{"formula": "NiNbSe3", "sg": "C2/m", "xc": "r2SCAN+rVV10", "density ρ [g/cm^3]": 6.21, "decomposition energy (negative if stable) [meV/atom]": 72, "E_coh [eV/atom]": 4.65, "Fermi-level density of states [per eV per atom]": 0.63}
{"formula": "La2MnRuO6", "sg": "No. 14", "xc": "DFT-r2SCAN", "remark": "the magnetic order is undecided", "magnetic moment per atom [Bohr magnetons per atom]": 0.3}
{"formula": "KCuF4", "sg": "No. 36", "xc": "HSE06+D3", "computed band-gap energy [eV]": 3.6}
{"formula": "sodium sulphide", "sg": "No. 25", "case": "start: r²SCAN", "xc": "G₀W₀@r2SCAN", "lowest direct E_g^QP (G0W0 from r2SCAN) [eV]": 3.23, "direct QP gap minus fundamental QP gap (G_0W_0 from r2SCAN) [eV]": 0.00}